{"formula": "monoclinic Ca2Sn3O8", "sg": "C2/m, No. 12", "case": "+1% uniaxial strain along [010]", "xc": "PBEsol", "cell volume per atom [Å3/atom]": 13.9}
{"formula": "trigonal SrRuIrSe6", "sg": "P312, No. 149", "xc": "BLYP", "remark": "doubtful: it relaxed to a cell whose proportions differ from the given one's by over 8%", "cell volume per atom [Å3/atom]": 26.2}
{"formula": "triclinic PbMg2CdTeSSe2", "sg": "P1, No. 1", "xc": "PBEsol", "cell volume per atom [Å3/atom]": 28.8}
{"formula": "trigonal RbK5P2", "sg": "P3m1, No. 156", "case": "+0.75% biaxial strain in the (0001) plane", "xc": "PBEsol", "cell volume per atom [Å3/atom]": 35.4}